DFT results

formula  symmetry  system  theory  remark  substitution energy [eV]
LaScGa6  P4/mmm  Ge substituting for Ga (next to 8 Ga, 2 La and 2 Sc), 1 in 24  HSE06  -  0.04
Fe₆B₂Si  Immm  Mn-for-Fe substitution (MnFe) (10-fold site), substituted fraction x = 1/24  SOGGA  doubtful: it includes the strain energy of another functional's geometry  0.20
Ga₂PAs  Pm  S-for-P substitution (SP) (site 1 of 4), substituted fraction x = 1/8  GGA-PBEsol  doubtful  0.36
ICl  Cm  Br substituting for Cl (2-fold site), 1 in 16  vdW-DF-cx  doubtful: it includes the strain energy of another functional's geometry  0.05
ZrTeS₄  -  Sb-for-Te substitution (SbTe) in a sheet, substituted fraction x = 1/6  LDA  doubtful: it includes the strain energy of another functional's geometry  -0.55
D019 WIr₃  P6₃/mmc  Mg-for-Ir substitution (MgIr), substituted fraction x = 1/18  GGA-PBEsol  -  0.98
tribarium silicate  I4/mcm  Nb-for-Si substitution (NbSi), substituted fraction x = 1/4  vdW-DF-cx  doubtful: it includes the strain energy of another functional's geometry  3.12
Ag2PdSn  P-6m2  In substituting for Pd, 1 in 9  r²SCAN  doubtful  -1.12
beta-W-type Nb₃In  -  Pb-for-In substitution (PbIn), substituted fraction x = 1/8  LDA  -  0.34
Cr3AgO8  P-1  Mo substituting for Cr (6-fold site), 1 in 9  HSE06  -  1.07
CrCuAl  P4/nmm  Ga substituting for Al, 1 in 8  BEEF-vdW  -  0.40
Sc4BiS2  P21/m  As substituting for Bi, 1 in 4  HSE06  -  -1.17
HgZn₂Te₃  Pm  Sb-for-Zn substitution (SbZn) (site 4 of 4), substituted fraction x = 1/8  MS-B86bl  doubtful: it includes the strain energy of another functional's geometry  2.30
MgLi₃  Pm3̄m  Al-for-Li substitution (AlLi), substituted fraction x = 1/24  SOGGA  doubtful  -0.19
Ta₄NbIr₅  P4/mmm  Sc-for-Ta substitution (ScTa) (site 2 of 2), substituted fraction x = 1/16  MACE-MPA-0 (machine-learned potential)  -  -0.09
VMoMn4  F-43m  Co substituting for Mn, 1 in 16  GGA-PBEsol  -  0.00
D022 VPt3  I4/mmm  Au substituting for Pt (site 1 of 2), 1 in 24  SevenNet-0 (machine-learned potential)  -  0.87
BaPd₃Ga₂  P6/mmm  Cd-for-Ga substitution (CdGa), substituted fraction x = 1/12  r²SCAN+SOC  doubtful: it includes the strain energy of another functional's geometry  0.64
magnesium aluminum oxide spinel  -  Fe-for-Al substitution (FeAl), substituted fraction x = 1/16  r²SCAN  -  4.66
SrTa₄O₁₁  P6₃22  Fe-for-Ta substitution (FeTa) (site 2 of 2), substituted fraction x = 1/8  TPSS  doubtful: it includes the strain energy of another functional's geometry  7.76
InGa5Al2N8  C222  O substituting for N (next to 1 Al, 2 Ga and 1 In), 1 in 16  MACE-MPA-0 (machine-learned potential)  -  -2.44
MgAl2Se4  I-42m  Sb substituting for Se, 1 in 20  r²SCAN  -  2.55
ZrTiPd₂Cu₂In₂  P4̄m2  Sc-for-Zr substitution (ScZr), substituted fraction x = 1/4  GGA-PBEsol  -  -0.30
Ag₂GeTe₃  Cc  Si-for-Ge substitution (SiGe), substituted fraction x = 1/6  LDA  doubtful: it includes the strain energy of another functional's geometry  -0.01